DFT results

1. Na6AsPS4Se4 [P1]: PBEsol energy of formation -0.78 eV/atom